Simulation summary

Q: What does HSE give for a sheet of Bi2ScSbSe2Te4 (Pm) (1 layer)?
A: The calculated band-gap energy is 1.36 eV.